{"formula": "Co1 Cu2 O3", "sg": "Pmmn", "case": "temp. 300 K", "xc": "r²SCAN+U", "median mean free path of heat-carrying phonons [nm]": 52, "median phonon group velocity (heat-carrying modes) [km s⁻¹]": 2.8, "thermal-conductivity-weighted median phonon lifetime [ps]": 18}
{"formula": "Fe2 O5 Pd1", "sg": "C2/c", "case": "temp. 600 K", "xc": "r²SCAN+U", "phonon thermal conductivity [W/m-K]": 4.9, "κL (isotopically pure) [W/m-K]": 4.9, "κ_lat (grain size 100 nm) [W/m-K]": 3.8, "lattice thermal diffusivity [mm²/s]": 1.4, "heat capacity at constant volume (Cv) [MJ/(m³ K)]": 3.60, "heat-capacity-weighted mean anharmonic linewidth relative to frequency (%)": 3.4}
{"formula": "Br8 Cs1 H2 Os1", "sg": "P-1", "xc": "r²SCAN+rVV10", "√⟨u²⟩ per Cartesian component for Cs at 0 K [angstrom]": 0.054, "√⟨u²⟩ per Cartesian component for Os at 0 K [angstrom]": 0.037, "√⟨u²⟩ per Cartesian component for H at 0 K [angstrom]": 0.167, "√⟨u²⟩ per Cartesian component for Br at 0 K [angstrom]": 0.056}
{"formula": "B2 Cs1 Nb1 O6", "sg": "Pmn2_1", "xc": "r²SCAN", "remark": "signs depend on the cell's orientation", "second-order NLO tensor element d33 [pm/V]": 1.31, "second-order NLO tensor element d31 [pm/V]": -0.42, "second-order NLO tensor element d32 [pm/V]": -0.06}
{"formula": "Mg1 O5 V2", "sg": "Cmcm", "case": "temp. 600 K", "xc": "r²SCAN+U", "phonon thermal conductivity [W/m-K]": 3.2, "κL (isotopically pure) [W/m-K]": 3.3, "κ_lat (grain size 100 nm) [W/m-K]": 2.7, "lattice thermal diffusivity [mm²/s]": 1.1, "heat capacity at constant volume (Cv) [MJ/(m³ K)]": 2.97, "heat-capacity-weighted mean anharmonic linewidth relative to frequency (%)": 6.2}
{"formula": "Sr3Al4O9", "sg": "P-1", "xc": "r²SCAN", "rms vibrational amplitude of Sr in the a direction at 298 K [angstrom]": 0.086, "u_rms(Sr) along b at 298 K [angstrom]": 0.087, "rms displacement of Sr along c at 298 K [angstrom]": 0.087, "rms vibrational amplitude of Al in the a direction at 298 K [angstrom]": 0.077, "u_rms(Al) along b at 298 K [angstrom]": 0.073, "rms displacement of Al along c at 298 K [angstrom]": 0.074}
{"formula": "Ga7 La2 Mg1", "sg": "P-4m2", "xc": "r²SCAN", "phonon energy at 50% accumulation of the 77 K electrical resistivity [meV]": 9.7}
{"formula": "Ba3PtAl10O20", "sg": "C2/m", "xc": "r²SCAN", "average self-force constant of Ba [N/m]": 102, "average self-force constant of Pt [N/m]": 817, "average self-force constant of Al [N/m]": 417, "average self-force constant of O [N/m]": 277}